Calculated properties

When a surface Y atom (bonded to 5 O, and to O of the adsorbate; 1.5 Å below the adsorbate-free surface's top heavy atom) beside reacted HCOOH (split into CHO2 (on Y) and H (on O)) on hydroxylated bixbyite Y2O3(111), with 3.1 bridging OH per nm² (coverage 0.52 per nm²) is calculated with HSE06 ΔSCF on r2SCAN+rVV10 geometries (remark: its lab check passed, but had no case like this; other products may be lower; less sure for a transition metal in a compound), the core-level Y 3d5/2 binding-energy shift (relative to the substrate's own line) is 0.54 eV.